harmonic transition-state theory on RPBE//rev-vdW-DF2 gives the N₂H₄* → 2 NH₂* step on Rh(111) bearing an adlayer of 3.0 PF₃/nm² (simulation cell of 1.01 nm² in the surface plane) a log10 of the forward rate constant in s⁻¹ at 200 °C of 9.1, a log10 of the forward rate constant in s⁻¹ at 300 °C of 9.9, a log10 of the forward rate constant in s⁻¹ at 400 °C of 10.5 and a common logarithm of the rate constant of the back reaction in s⁻¹ per site, at 300 °C and unit coverages of -0.6.
harmonic transition-state theory on r2SCAN+rVV10//rev-vdW-DF2 gives the reaction Ru(acac)2* + O* → Ru(acac)* + CH3C(O)2CHC(CH3)O* on Ru(10-11) (acac: acetylacetonate) (remark: the same calculation in rev-vdW-DF2 missed its lab check on barriers; the path may rise further; a much lower path may exist; only an estimate, as no saddle converged) a common logarithm of the rate constant of the forward reaction in s⁻¹ per site, at 200 °C and unit coverages of -13.5, a common logarithm of the rate constant of the forward reaction in s⁻¹ per site, at 300 °C and unit coverages of -9.0 and a common logarithm of the rate constant of the forward reaction in s⁻¹ per site, at 400 °C and unit coverages of -5.8.